a 5-atom W cluster on TiN(111), with a full layer of NH in the places of the next N, lowest form found, unreacted with the surface; RPBE (remark: the same calculation in r2SCAN+rVV10 missed its lab check; a larger cell may hold a lower, longer shape; rests on an intact structure that is metastable against reacting with the surface; an idealized termination); energy to detach one atom as an isolated adatom: 0.71 eV
gas-phase reaction Rh(EtCp)(chd) → Rh(chd) + EtCp, chd: 1,3-cyclohexadiene; r2SCAN-D4//PBE0-D3(BJ) (remark: not checked against measurements; a structure keeps a stray imaginary mode); reaction enthalpy at 298 K: 436.9 kJ/mol
Sr adatom on pristine freestanding monolayer h-BN; HSE06+rVV10 on r2SCAN+rVV10 geometries (remark: not checked against measurements); barrier to pass through the sheet from where it lands: 9.73 eV
isolated neutral Hf–Os atom pair, lowest electronic state found, relative to the separate atoms; scalar-relativistic LDA (remark: not checked against measurements); interaction energy (1 Å apart): 259.1 eV
second transition state in the aqueous cleavage of the Ge-H bond of GeH(GeH3)2-H (a cluster model of germanium) by OH⁻, no further explicit waters, etchant at 1 mol/L, direct path with no adduct; at this point: H transfer; ωB97M-V/SMD//B3LYP-D4; intrinsic atomic orbital charge on the central Ge: 0.58 e; intrinsic atomic orbital charge on the leaving H: -0.57 e
hydroxylated monoclinic HfO2(001), with 7.6 bridging OH per nm², reaction O-H* + O-Hf(C5H5)(NMe2)2* → (O)2Hf(C5H5)(NMe2)* + HNMe2 (later ligand exchange; following O-H* + HfCp(NMe2)3 → O-Hf(C5H5)(NMe2)2* + HNMe2; the grafted Hf is bonded to two O and one OH of the surface), 1.06 nm² cell; ωB97M-V//r2SCAN+rVV10 (remark: not checked against measurements); reaction energy (to the separated products): 0.40 eV; reaction energy (to the separated products, at the best site found): 0.23 eV; reaction energy (to the adsorbed products, before desorption): -1.08 eV; desorption energy of the gaseous product: 1.47 eV
Ru(cyclo[CCHCHCHCHCH])(chd) adsorbed on Ru(0001) precovered with 7.5 CO per nm², 1.59 nm² cell, chd: 1,3-cyclohexadiene; rev-vdW-DF2 (remark: this method missed its lab check on clean surfaces); formation energy (against Ru(s), CH4(g) and H2(g)): 10.70 eV; change in adsorption energy from the clean surface (positive if weaker): 0.55 eV
Ni at the coincidence interface between Ru(0001) and β-Si$_{3}$N$_{4}$(0001), substituting on the most open Ru site, one solute atom per 1.58 nm², matched at 25:3 surface cells, rotated by 30°, Si3N4 strained by 2.6% and 2.6%; r2SCAN (remark: not checked against measurements; an idealized interface, with no sites tried inside the Si3N4); segregation energy from a substitutional site in bulk Ru (negative if bound): -0.57 eV
amorphous SiO$_{2}$ with 4.1 OH per 100 Å² of surface, reaction O-H* + RuO4 → O-RuO3(OH)* at a full inhibitor layer of (dimethylamino)trimethylsilane (bound by SiMe3(NMe2) + H* → SiC3H9* + C2H7N; 2.8 per nm²), less one molecule per cell,, 1.45 nm² cell; HSE06-D3(BJ)//r2SCAN+rVV10 (remark: not checked against measurements; one patch of a glass that a learned potential made; the slab has a lower form); transition-state energy (relative to the separated reactants): 1.14 eV; activation barrier (from the adsorbed state): 1.67 eV; shift of the transition-state energy by the inhibitor (inhibited less uninhibited surface, each at its best site): 0.34 eV
polar Pca2₁ ZrO$_{2}$ containing Gd on 6.25% of cation sites together with compensating O-site vacancies on 1.56% of O sites, (111) film at +1% biaxial strain, one quasi-random Zr30Gd2O63 cell, uniform polarization reversal with the polar and spacer layers swapping roles; r2SCAN+rVV10 (remark: not checked against measurements); switching barrier: 15.6 meV per formula unit; energy of the reversed state relative to the start, with the dopants left in place: 1.1 meV per formula unit; spontaneous polarization (half the charge switched along c): 44.9 μC/cm²; spontaneous polarization (normal to the film): 25.8 μC/cm²
Mo/o-Hf$_{0.5}$Zr$_{0.5}$O$_{2}$/Mo stack in short circuit ((001)-oriented Pca2_1 film, (110)-oriented metal), 8 cation planes thick, ordered alloy, bcc Mo strained to fit the film, abrupt single-domain model, polarization counted from cubic fluorite, with La in place of all the outermost cations and 1/2 O removed for each outermost cation at its top interface, polarized away from the top interface, planes counted from the interface that the polarization points away from; r2SCAN+rVV10 (remark: not checked against measurements); mean cation Bader charge in cation plane 7: 2.66 e; mean cation Bader charge in cation plane 8: 2.27 e
tetragonal MoTaN (space group P4/nmm, #129), r2SCAN structure; HSE06 (remark: the lattice has imaginary phonons at 295 K in one or more functionals); mean Fermi velocity: 9.47 ×10⁵ m/s
gas-phase dissociative ionization e⁻ + Pd(allyl)(OH) → Pd(allyl) + OH⁺ + 2 e⁻; CCSD(T)//ωB97X-D3(BJ) (remark: not checked against measurements); thermochemical threshold energy at 0 K: 16.55 eV
heavily doped Si (Fd-3m) with Al substituting for 0.781% of the host atoms (3.9×10²⁰ cm⁻³), periodic array of neutral dopants, at the undoped r2SCAN lattice, no spin-orbit coupling; TASK on r2SCAN geometries (remark: not checked against measurements); dopant scattering potential for holes (rms matrix element times cell volume, between states 0.50 Å⁻¹ apart and 0.23 eV from the band edge): 49 eV Å³
amorphous In-Zn-O with In:Zn = 1:3, O atom (bonded to 4 Zn; 2.49 Å from the defect) at an O vacancy (charge +2; the missing O was bonded to 1 In and 3 Zn; nearest metals Zn at 1.7 Å, In at 2.0 Å, Zn at 2.6 Å, Zn at 3.1 Å and Zn at 3.2 Å); r2SCAN (remark: such values missed their lab check; a learned potential made the glass); quadrupole coupling C_Q of ¹⁷O: 3.13 MHz; field-gradient asymmetry η: 0.66
rock-salt MgO, (111) film at +2% biaxial strain, space group R-3m, pseudocubic axes a ≤ b ≤ c; PBEsol (remark: the same calculation in PBEsol on the r2SCAN+rVV10 structure missed its lab check); optical permittivity along a: 3.22; optical permittivity along b: 3.22; optical permittivity along c: 3.22
a-In–Ga–Zn–O with cation ratio In:Ga:Zn = 1:2:1, In atom (neighbours O at 2.13, 2.14, 2.18, 2.21, 2.21 and 2.46 Å; nearest metal Zn at 3.22 Å; 2.63 Å from the defect) at interstitial H (charge +1; as a hydroxyl; nearest metals Zn at 2.4 Å, In at 2.6 Å, In at 2.6 Å, Ga at 2.9 Å and Ga at 3.0 Å); r2SCAN (remark: such values missed their lab check, which had only other elements; a learned potential made the glass); quadrupole coupling C_Q of ¹¹⁵In: 147 MHz; field-gradient asymmetry η: 0.42
reaction Ni(Cp)* → Ni* + (Cp)* on Ni-terminated δ-Ni2Si(100) (axes b < a < c); rev-vdW-DF2 (remark: the saddle has no imaginary mode on a rigid slab); Ni-C distance in the transition state (breaking bond): 2.86 Å; net Bader charge on the adsorbate in the transition state: -0.36 e; zero-point correction to the forward barrier: 0.00 eV
beta-Si3N4 (space group P63/m), Os on Si's site, net spin 1 μB at charge -1 and 0 μB at charge -2, in a metastable form at charge -1; HISS (remark: one charge is never the lowest (negative U); the spin is unsure; such values missed their lab check); relaxation energy (charge -1, from the geometry of charge -2): 0.84 eV; Huang Rhys factor (charge -1, from the geometry of charge -2): 22; effective phonon energy (charge -1, along the -1/-2 configuration coordinate): 31 meV; relaxation energy (charge -2, from the geometry of charge -1): 0.87 eV; Huang Rhys factor (charge -2, from the geometry of charge -1): 22; effective phonon energy (charge -2, along the -1/-2 configuration coordinate): 32 meV
amorphous Ru37Ta37N26, without spin; PBEsol on rescaled r2SCAN cells (remark: not checked against measurements; a learned potential made the glass); density: 13.43 g/cm³
Ir (space group Fm-3m), B step (close-packed, with a triangular microfacet) on the (111) surface, unreconstructed, one layer high; LDA on rescaled PBEsol geometries (remark: the same calculation in r2SCAN+rVV10 missed its lab check); step formation energy per length (extrapolated to an isolated step from terraces 5.5 to 14.9 Å wide): 246.8 meV/Å
N$_{2}$O adsorbed on an isolated graphene sheet, coverage 0.77 per nm², intact; r2SCAN+rVV10; net Bader charge on the adsorbate: -0.01 e; work function change on adsorption: 0.00 eV
InGaZnO$_{4}$ in a low-density amorphous state at 5.24 g/cm³, Ga atom (bonded to 5 O; 3.91 Å from the defect) at interstitial H (charge +1; as a hydroxyl; nearest metals Ga at 2.5 Å, Zn at 2.5 Å, Zn at 2.9 Å, In at 3.1 Å and In at 3.4 Å); LAK on r2SCAN geometries (remark: such values missed their lab check; a learned potential made the glass; the sign means little, as η is near 1); quadrupole coupling C_Q of ⁷¹Ga: -12.2 MHz
SiCl$_{2}$I$_{2}$ adsorption on Ru/Si-terminated CsCl-type RuSi(110); r2SCAN+rVV10//rev-vdW-DF2 (remark: the same calculation in rev-vdW-DF2 missed its lab check on binding energies; some starts fell apart, so it may be short-lived); harmonic free energy of adsorption at 10 Pa (200 °C): 0.17 eV; harmonic free energy of adsorption at 10 Pa (300 °C): 0.43 eV; harmonic free energy of adsorption at 10 Pa (400 °C): 0.69 eV
bare (111)-oriented rhodium surface, surface Rh atom (bonded to 9 Rh, and to Cl of the adsorbate; level with the adsorbate-free surface's top heavy atom; one of 6 alike) beside reacted SOCl2 (split into OS (on Rh) and 2 × Cl (on Rh)), coverage 1.01 per nm²; r2SCAN ΔSCF on r2SCAN+rVV10 geometries (remark: other products may be lower); core-level Rh 3d5/2 binding energy (from the Fermi level, calibrated to one measured line): 306.85 eV; core-level Rh 3d5/2 binding-energy shift (relative to the substrate's own line): -0.37 eV; initial-state part of the Rh 3d5/2 shift (relative to the substrate's own line): -0.42 eV; final-state (screening) part of the Rh 3d5/2 shift (relative to the substrate's own line): 0.05 eV
amorphous hydrogenated carbon (a-C:H) containing 36 at.% hydrogen (C$_{96}$H$_{54}$ model), reaction C=C + H2O → C(OH)-CH of one molecule with one C=C bond, at one 1.33 Å bond picked as typical, with the attacked C bonded to 3 C, and the double bond's other C to 3 C at angles of 108° and 125° to the bond; r2SCAN+rVV10 (remark: the glass is a bond-switching model); zero-point correction to the energy of the molecule beside the bond before it reacts (relative to the free gas and the empty glass): 0.08 eV; zero-point correction to the reaction energy (from the free gas and the empty glass): 0.18 eV
4H-carborundum, interstitial Cu diffusion, path: the lowest for long-range travel, charge +1; HSE06 (remark: not checked against measurements); migration barrier: 1.69 eV
Si(111) with adsorbed H covering the rest of the surface, band of the antisymmetric P-H stretch of PH2 bonded to Si (one mode per cell) at the reacting site after the step PH3(g) → PH2* + H* (at two neighbouring top atoms (bare Si and bare Si)), 1.2 nm² cell; rev-vdW-DF2 (remark: the product may have lower forms); harmonic wavenumber: 2284 cm-1
wurtzite ZnO doped with 4.17% Sr on the cation sites, stress-free, one quasi-random Zn46Sr2O48 cell, uniform polarization reversal through the layered hexagonal structure; LDA (remark: the same calculation in r2SCAN+rVV10 missed its lab check; real films switch at far lower fields); intrinsic coercive field from the path's steepest slope (forward): 20.3 MV/cm; intrinsic coercive field from the path's steepest slope (backward): 20.4 MV/cm
beta-gallium sesquioxide, N-for-O substitution adjacent to a Ga monovacancy (NO–VGa), charge +4, at a 4-fold site of Ga and a 4-fold site of O, C1 but nearly Cs symmetry, local vibrational mode: the 2nd highest of 3; PBEsol at r2SCAN's lattice (remark: its lab check passed, but had no case like this); harmonic wavenumber: 1324 cm-1
the first intermediate in the aqueous cleavage of the Si-Si bond of SiH2(OH)-SiH2OH (a cluster model of silicon) by OH⁻, 3 further explicit waters, etchant at 1 mol/L, associative path; at this point: adduct; ωB97M-V/SMD//B3LYP-D4; Si-Si Wiberg bond order (bond to the leaving group): 0.91; intrinsic atomic orbital charge on the central Si: 0.85 e; intrinsic atomic orbital charge on the leaving Si: 0.74 e
PhEt adsorbed on Mo(110), PhEt: ethylbenzene; rev-vdW-DF2 (remark: this method missed its lab check); adsorption energy (negative if bound): -2.65 eV; formation energy (against CH4(g) and H2(g)): 4.85 eV